First-principles data

An O atom (bonded to 2 In and 1 Ga; 3.86 Å from the defect) at an O vacancy holding two H (charge +2; as one H on metal and a hydroxyl; the missing O was bonded to 2 Ga and 1 Zn; nearest metals Ga at 1.8 Å, Ga at 1.9 Å, Zn at 2.5 Å, Zn at 3.9 Å and Ga at 3.9 Å) in amorphous-phase InGaZnO$_{4}$ was studied in r2SCAN (remark: such values missed their lab check; a learned potential made the glass), where its ¹⁷O quadrupole coupling C_Q (eQV_zz/h) equals 5.41 MHz and its electric field gradient asymmetry parameter equals 0.27. Within r2SCAN, an O atom (bonded to 1 Ga and 3 Zn; 2.93 Å from the defect) at interstitial H (charge -1; as a hydroxyl; nearest metals Zn at 2.5 Å, Zn at 2.6 Å, In at 2.7 Å, In at 2.9 Å and Zn at 2.9 Å) in amorphous multicomponent oxide with In, Ga and Zn cations in a mole ratio of 2:1:3 (remark: such values missed their lab check; a learned potential made the glass; it may ionize in a larger cell; metals trap two of the electrons, and in HSE06 such forms are almost never as stable as charge +1; the sign means little, as η is near 1) is found to have a ¹⁷O quadrupole coupling C_Q (eQV_zz/h) of 4.63 MHz and an electric field gradient asymmetry parameter of 0.96.